Calculated properties

* MoV$_2$Si [P4$_2$/mmc]: PBEsol+DMFT largest lasting moment of a d shell in the paramagnet 0.150 μB, largest instantaneous moment of a d shell 1.854 μB, mass enhancement of the quasiparticles 1.214